Computed values

r2SCAN+SOC run on Ca3Sn (space group P63/mmc) finished: average DOS within approximately ±0.2 eV of the Fermi level = 0.306 states/eV per atom
DFT-r2SCAN run on As3 Sb2 Te1 Y6 (space group #2), neutral Te self-interstitial, supercell of 36 atoms finished: greatest distance moved by any host atom = 2.885 Å